Computed values

[PET-OMat-S (machine-learned potential)] Cd6MgMnS4Se4 (P2/m): formation enthalpy = -0.57 eV per atom
[DFT (r2SCAN)] Al2CO (I-42d): formation enthalpy = -1.47 eV per atom
[MACE-MPA-0 (machine-learned potential)] orthorhombic Ni-Cu-Ag compound Ni8CuAg5 (Amm2): formation enthalpy = 0.17 eV per atom
[MACE-MPA-0 (machine-learned potential)] monoclinic Zn5Cd3S2Se4Te2 (Cm): formation enthalpy = -0.60 eV per atom
[BEEF-vdW] monoclinic tantalum cobalt telluride TaCoTe2 (P2_1/c) (remark: doubtful: it includes the strain energy of another functional's geometry): formation enthalpy = -0.27 eV per atom
[rev-vdW-DF2] Sn3GeSe4S4 (P1): formation enthalpy = -0.32 eV per atom
[hybrid DFT (HSE06)] trigonal Ru-Rh compound Ru4Rh (P-3m1) (remark: doubtful: it includes the strain energy of another functional's geometry): formation enthalpy = 0.01 eV per atom
[DFT (r2SCAN)] monoclinic hafnium vanadium manganese silicide HfVMnSi2 (C2/m): formation enthalpy = -0.45 eV per atom
[BEEF-vdW] tetragonal Nb-Co-Ir compound Nb2Co5Ir (I4/mmm): formation enthalpy = -0.21 eV per atom
[PET-OMAD-S (machine-learned potential)] orthorhombic Cs3RbGe2Cl6Br2 (Amm2): formation enthalpy = -1.53 eV per atom
[PET-OMat-S (machine-learned potential)] monoclinic Li4Pb2SnGeS4Se4 (P2): formation enthalpy = -0.78 eV per atom
[DFT (PBEsol)] tetragonal Nb-Mo-Ni compound Nb2MoNi (P4/mmm): formation enthalpy = -0.10 eV per atom